Computed values

compound, system, method, remark, lg K for complex formation at 25 °C
aqueous complex-formation reaction Pb(C2H3O2)(H2O)3⁺ + C2H3O2⁻ = Pb(C2H3O2)2(H2O)⁰ + 2 H2O, "ligand, in any protonation state: acetate", r2SCAN-D4/SMD//B3LYP-D4 with no outer waters, the same calculation in ωB97M-V/SMD missed its lab check; the method's mean absolute error on like measurements is 10.1 log units, 7.6
the aqueous equilibrium [Ga(H2O)6]³⁺ + C5H8NO2⁻ ⇌ [Ga(C5H8NO2)(H2O)4]²⁺ + 2 H2O, "ligand, in any protonation state: L-prolinate", PBE0-D3(BJ)/SMD//B3LYP-D4 with no outer waters, the same calculation in ωB97M-V/SMD missed its lab check; the method's mean absolute error on like measurements is 10.0 log units, 22.6